Calculated properties

We ran r²SCANh on Cu$_{16}$Mg$_7$PtSi$_8$Se$_{24}$S$_8$ (space group #8) and found that its calculated band gap E$_g$ is 0.84 eV.

We ran HSE06 on SmPS4 (space group I41/acd) (remark: 4f levels left out) and found that its calculated band gap E$_g$ is 3.26 eV.

When Fe$_3$CuAl$_4$ (space group #1) is calculated with r2SCAN, the calculated band gap E$_g$ is 0.00 eV.

We ran HSE06 on SbPO4 (space group P21/m) and found that its calculated band gap E$_g$ is 5.46 eV.